Q: What does PBEsol give for neutral V_{In} in MgSc2InN [P4/mmm, no. 123] (30-atom cell, from the pure elements)?
A: The defect formation energy is 3.19 eV.

Task: estimate the PBEsol result for neutral v_{Rh} in VRhSb [F-43m, no. 216] (24-atom cell, from the pure elements).
Answer: defect formation energy 1.63 eV

Task: estimate the r2SCAN result for neutral v_{V} in V2PdCu [P4/mmm, no. 123] (32-atom cell, from the pure elements).
Answer: defect formation energy 1.67 eV

Q: What does HSE06 give for neutral V_{P} in UPS [P4/nmm, no. 129] (24-atom cell, from the pure elements) (remark: doubtful: it includes the strain energy of another functional's geometry)?
A: The defect formation energy is 1.65 eV.

Q: What does PET-OMAD-S (machine-learned potential) give for neutral B_{i} in Pd2CuIn [P4/mmm, no. 123] (32-atom cell, from the pure elements)?
A: The defect formation energy is 0.28 eV.

Q: What does PBEsol give for neutral V_{Pd} (site 3 of 4) in MgTi2Pd9 [P4/mmm, no. 123] (48-atom cell, from the pure elements)?
A: The defect formation energy is 2.06 eV.

Q: What does r2SCAN+SOC give for neutral B_{i} in Y6Ge2As3Se [P-1, no. 2] (36-atom cell, from the pure elements) (remark: doubtful: it includes the strain energy of another functional's geometry)?
A: The defect formation energy is 0.36 eV.

Q: What does rMS-RPBEl give for neutral V_{Cd} (site 3 of 4) in Cd4Zn2S3Te3 [P1, no. 1] (24-atom cell, from the pure elements) (remark: doubtful: it includes the strain energy of another functional's geometry)?
A: The defect formation energy is 2.51 eV.

Task: estimate the r2SCAN result for neutral Ge_{Cd} in Na2CdGeO4 [I-4, no. 82] (40-atom cell, from the pure elements).
Answer: defect formation energy 0.97 eV

Task: estimate the PBEsol result for a neutral Pd vacancy (7-fold site) in Pd3Te4 [C2/m] (28-atom cell, Pd-rich).
Answer: defect formation energy 1.01 eV

Task: estimate the PET-OMat-S (machine-learned potential) result for neutral V_{C} (next to 4 Nb and 2 Ta) in ordered Ta0.5Nb1.5C [Pmn21, no. 31] (24-atom cell, from the pure elements).
Answer: defect formation energy 2.78 eV

Task: estimate the r2SCAN result for neutral V_{Fe} in Hf3Ru4Fe [P4/mmm, no. 123] (32-atom cell, from the pure elements).
Answer: defect formation energy 2.94 eV

Q: What does PBEsol give for a neutral F vacancy (site 1 of 2) in BaInVF6 [P3m1] (27-atom cell, from the pure elements)?
A: The defect formation energy is 4.89 eV.

Q: What does SevenNet-0 (machine-learned potential) give for neutral Al_{Ga} (site 3 of 4) in Ga2AlN2As [Pm, no. 6] (24-atom cell, from the pure elements)?
A: The defect formation energy is -1.18 eV.

Q: What does MACE-MPA-0 (machine-learned potential) give for neutral v_{V} in VRu2Zn [P4/mmm, no. 123] (32-atom cell, from the pure elements)?
A: The defect formation energy is 3.33 eV.

Q: What does LDA give for neutral v_{Te} (site 4 of 5) in Mo3VS3Te5 [P1, no. 1] (24-atom cell, from the pure elements) (remark: doubtful: it includes the strain energy of another functional's geometry)?
A: The defect formation energy is 2.07 eV.

Task: estimate the PBEsol result for neutral Al_{Ge} in Ni9AlGe2 [P4/mmm, no. 123] (48-atom cell, from the pure elements).
Answer: defect formation energy -0.38 eV

Q: What does r2SCAN+SOC give for a neutral Se-on-S antisite (site 2 of 7) in TaW3S7Se [Pm] (24-atom cell, from the pure elements) (remark: doubtful: it includes the strain energy of another functional's geometry)?
A: The defect formation energy is 0.48 eV.

Task: estimate the optB88-vdW result for neutral V_{Sn} (next to 4 Ge) in ordered Sn0.25Ge0.75 [C2/m, no. 12] (32-atom cell, Sn-rich) (remark: doubtful: it includes the strain energy of another functional's geometry).
Answer: defect formation energy 1.59 eV

Q: What does PBEsol give for neutral B_{i} in Ca2AgN [Cmcm, no. 63] (32-atom cell, from the pure elements) (remark: doubtful: it relaxed to a cell whose proportions differ from the given one's by over 8%)?
A: The defect formation energy is 0.50 eV.

Q: What does r2SCAN give for a neutral Ge-on-S antisite in Ni5GeS2 [I4/mmm] (32-atom cell, from the pure elements) (remark: doubtful: it includes the strain energy of another functional's geometry)?
A: The defect formation energy is 1.42 eV.

Q: What does r2SCAN give for neutral V_{Zr} (13-fold site) in Zr6PdBi2 [P31m, no. 157] (27-atom cell, from the pure elements)?
A: The defect formation energy is 2.37 eV.

Task: estimate the HSE06 result for neutral Sn_{Ga} in In2Ga2SnO8 [C2/m, no. 12] (39-atom cell, from the pure elements) (remark: doubtful: it includes the strain energy of another functional's geometry).
Answer: defect formation energy 1.97 eV

Q: What does rVV10 give for neutral V_{Zr} in ordered Hf0.5Zr0.5Se1.5Te0.5 [P-3m1, no. 164] (36-atom cell, from the pure elements) (remark: doubtful)?
A: The defect formation energy is 4.37 eV.

Q: What does mBEEF give for a neutral Mn interstitial in MnAt2 [C2/m] (36-atom cell, Mn-rich) (remark: doubtful: it includes the strain energy of another functional's geometry)?
A: The defect formation energy is 2.47 eV.

Q: What does HSE06 give for a neutral C interstitial in Mo12PtSi3 [Pmmm] (32-atom cell, from the pure elements) (remark: doubtful: it includes the strain energy of another functional's geometry)?
A: The defect formation energy is 2.80 eV.

Task: estimate the MACE-MPA-0 (machine-learned potential) result for neutral V_{Mg} (4-fold site) in Mg5Zn2In [Fmmm, no. 69] (32-atom cell, from the pure elements).
Answer: defect formation energy 1.00 eV

Q: What does HSE06 give for neutral V_{Pd} (12-fold site) in Pd5SnSe [P4/mmm, no. 123] (28-atom cell, from the pure elements) (remark: doubtful: it includes the strain energy of another functional's geometry)?
A: The defect formation energy is 1.42 eV.

Q: What does MS2 give for a neutral H interstitial in CsLiCdO2 [C2/m] (30-atom cell, from the pure elements) (remark: doubtful: it includes the strain energy of another functional's geometry)?
A: The defect formation energy is 0.96 eV.

Task: estimate the PBEsol result for a neutral O vacancy in LiSr2AgO4 [P4/mmm] (32-atom cell, from the pure elements).
Answer: defect formation energy 2.12 eV

Q: What does N12 give for neutral V_{Cr} in Hf2TiCrN4 [I-4m2, no. 119] (32-atom cell, from the pure elements) (remark: doubtful: it includes the strain energy of another functional's geometry)?
A: The defect formation energy is -0.16 eV.

Q: What does HSE06 give for neutral V_{Ba} in BaHg2 [Imma, no. 74] (24-atom cell, Ba-rich) (remark: doubtful: it includes the strain energy of another functional's geometry)?
A: The defect formation energy is 2.28 eV.